Computed values

Formula	Symmetry	Method	Computed min. direct gap [eV]	Computed band gap including spin-orbit coupling [eV]	ρ_calc [g cm⁻³]	Energy relative to the most stable decomposition products [meV/atom]
Sr3Sn2O7	Cmcm	HSE06	4.26	4.14	5.99	2